Calculated properties

Formula; Space group; Case; Theory; Result
YPd2Si2; -; thin film exposing the (100) face, about 8 Å thick, with Au for the outermost Pd; DFT-HSE06; calculated band-gap energy 0.0 eV
Hf2VS2Se4; Cm; 2D sheet, 2 layers; rev-vdW-DF2; workfunction 5.7 eV
Ca4Sb2N; -; thin film exposing the (100) face, about 10 Å thick (on the ordered crystal's own axes), with Sr for the outermost Ca; DFT-PBEsol; mean density of states in a window of roughly ±0.2 eV centred on EF 0.961 states/eV per atom
Mo7CrN8; P3m1; bismuth atom occupying a molybdenum lattice site (Bi_Mo) (site 3 of 3), 1 in 14; TM; "mean density of states in a window of roughly ±0.4 eV centred on EF 0.434 states/eV per atom; spin polarisation near the Fermi level -9.77 %; net spin magnetisation per cell 2.818 μ_B; maximum local spin moment 1.749 μ_B"